According to r2SCAN, the Sc5Hf2Ta3Os10(11-26) surface (R-3m, no. 166) has a surface energy per unit area of 3.04 J/m2.

At the HSE06 level, LiCuF6 (R-3) shows a calculated direct gap E_g^dir of 2.67 eV.

At the r2SCAN level, silver metagermanate (Pbcm, no. 57) shows a density of 6.32 g/cm^3, a ΔE vs. competing phases of 34 meV/atom and an atomization energy per atom of 3.98 eV per atom.

According to r2SCAN+rVV10, Al2SbAs (P-4m2) has a cell volume per atom of 25.8 Å^3/atom.

At the HSE06 level, NiSnTeO6 (P-31c, no. 163) shows a cell volume per atom of 10.9 Å^3/atom.

According to r2SCAN+U, Ni7O8 (Fm-3m, no. 225) has a maximum local magnetic moment of 1.66 μ_B, a J_s of 0.00 T and an energy gain of the FM state over the most stable alternative spin configuration of -107 meV per magnetic atom.

At the r2SCAN level, the (210) surface of Mn2SnO6 (Pbcn) shows a surface energy per unit area of 1.41 J/m2.

According to r2SCAN, Ca2Ir5Ga2 (R-3m) has a bulk modulus B of 178 GPa.

At the HSE06 level, TeSeO4 (Ima2) shows a calculated direct gap E_g^dir of 4.31 eV and a calculated E_g (with SOC) of 4.04 eV.

According to r2SCAN+rVV10, Zn2InAsSe2 (Imm2, no. 44) has a calculated direct gap E_g^dir of 1.06 eV.

At the r2SCAN level, Mo4Ni6AlSi (R-3m, no. 166) shows a cell volume per atom of 12.2 Å^3/atom.

At the r2SCAN level, the neutral Mn vacancy in LaMnBi2 (P4/nmm, no. 129) shows a vacancy-induced change in total magnetic moment of 3.37 μ_B.

According to r2SCAN, Mo12C (P4/nmm, no. 129) has a cell volume per atom of 14.8 Å^3/atom.

According to r2SCAN+rVV10, Yb3IrC4 (C2/m) has a cell volume per atom of 15.1 Å^3/atom.

At the r2SCAN+D3 level, CuHg3 (P6_3/mcm, no. 193) shows a cell volume per atom of 21.5 Å^3/atom.

At the HSE06 level, Ga7Se10 (C2, no. 5) shows a calculated direct gap E_g^dir of 2.01 eV and a calculated E_g (with SOC) of 1.89 eV.